Calculated properties

According to PBEsol at r²SCAN's lattice, the Si-N pair (Si<sub>Y</sub>–N<sub>O</sub>) in cubic yttrium oxide (charge state +1, C1 symmetry) has a mean distance from Si to 3 O neighbours (for the defect's Si) of 1.708 Å and a bond length N-Si (at the defect) of 1.782 Å.